{"compound": "Ta2W3Mo2", "space_group": "R-3m", "system": "-1% biaxial strain in the (0001) plane", "method": "DFT (PBEsol)", "density of states within about 0.2 eV of the Fermi level [states/eV per atom]": 0.409, "energy relative to the unstrained cell [meV/atom]": 4.202, "mean in-plane stress, positive in tension [GPa]": -4.106}
{"compound": "V3Mo4", "space_group": "I4/mmm", "system": "biaxial ε_∥ = -0.75%, (110) plane", "method": "DFT (PBEsol)", "density of states within about 0.2 eV of the Fermi level [states/eV per atom]": 0.603, "energy relative to the unstrained cell [meV/atom]": 1.871, "mean in-plane stress, positive in tension [GPa]": -2.751}